Simulation summary

Formula, Case, Theory, Remark, Result
an As vacancy near the interface of Al2O3 on In-terminated InAs(001), "5.1 Å into the InAs from interface 1, the upper cation-terminated (001) face of InAs against Al2O3, at a site bonded to 4 In", r2SCAN, one site in one model; one charge is only metastable; the same calculation in HSE06 missed its lab check, (+1/0) charge transition level above the VBM of InAs 0.51 eV; (+1/-1) charge transition level above the VBM of InAs 0.39 eV; (0/-1) charge transition level above the VBM of InAs 0.28 eV; (-1/-2) charge transition level above the VBM of InAs 0.86 eV
near-interfacial As vacancy in the HfO2/InAs(001) heterostructure (In-terminated substrate), "1.9 Å into the InAs from interface 1, the upper cation-terminated (001) face of InAs against HfO2, at a site bonded to 4 In", HISS, one site in one model; a metastable level in HSE06; the same calculation in HSE06 missed its lab check, (+3/+2) charge transition level above the VBM of InAs 0.47 eV